Calculated properties

Si adatom on the Si/W-terminated (103) surface of C11b WSi2, ideal cut by r2SCAN + transition-state theory with r2SCAN vibrations (remark: this method missed its lab check on pure metals' adatoms; this ideal face wouldn't be stable in equilibrium) => log10 of the defect's own diffusion coefficient in cm²/s at 300 °C (across [010]) -9.6
adsorbed atomic Mo on the Si-terminated surface of (101)-oriented C11b MoSi2, ideal cut, lowest-energy termination by RPBE + transition-state theory with r2SCAN vibrations (remark: the same calculation in r2SCAN missed its lab check on pure metals' adatoms; this ideal face wouldn't be stable in equilibrium) => log10 of the defect's own diffusion coefficient in cm²/s at 300 °C (along [010]) -9.8